Simulation summary

| formula | symmetry | system | functional | remark | result |
|---|---|---|---|---|---|
| MgZnBr4 | C2/m | sheet, 1 layer | PET-OMAD-S+D3(BJ) (machine-learned potential) | - | ΔE_f -1.33 eV/atom |
| Cd4Mg2S3Se3 | P-3m1 | bromine-for-sulfur substitution (next to 6 Mg), substituted fraction x = 1/9 | PBE | doubtful | substitution energy E_sub -0.25 eV |
| Co2Ni2Pd | I4mm | (110) slab, d_slab = 5.3 Å | LDA | - | surface energy σ 2.67 J m⁻² |
| Li8Se3S | Pm-3m | - | PBEsol | - | total (electronic + ionic) dielectric constant 7.8 |